Calculated properties

At the GGA-PBEsol level, L12 SnNi3 in Pm-3m, #221 (under uniaxial strain of +2.4% in the [001] direction) (remark: doubtful: the average over energy may be far from the value at the Fermi level itself, and can even change the other way) shows a near-Fermi-level density of states (DOS, window half-width ≈ 0.2 eV) of 0.692 states/eV per atom.
According to PET-OMat-S (machine-learned potential), WTiIr2O8 in Cmm2 (+1% biaxial strain in the (100) plane) has an energy relative to the unstrained structure of 3.483 meV per atom and an average in-plane stress (tensile positive) of 4.849 GPa.
At the PBEsol+DMFT level, Zr4Ti2BSb2 in Amm2 shows a largest local d moment surviving at long times in the paramagnet of 0.097 Bohr magnetons, a largest instantaneous d-shell moment m_inst of 1.616 Bohr magnetons and a mass enhancement factor of 1.077.
According to r2SCAN+rVV10, AgHgPS4 in I-4 has an E_f of -0.31 eV/atom.